{"compound": "an O dangling bond (backed by one Si) with added H near the interface of SiO2 on 3C-SiC(001)", "system": "3.6 Å into the amorphous SiO2 from interface 1", "method": "HSE06", "remark": "one site in one model; a lower structure may be missing; this method missed its lab check", "binding energy (positive if bound) relative to interstitial H 4.9 Å into the amorphous SiO2 (Fermi level at the VBM of 3C-SiC) [eV]": 2.70, "binding energy (positive if bound) relative to interstitial H 4.9 Å into the amorphous SiO2 (Fermi level at mid-gap of 3C-SiC) [eV]": 3.81}